MgPb3SeTe3 [R3m]
functional: r²SCAN
mean electron mass: 0.43 m_e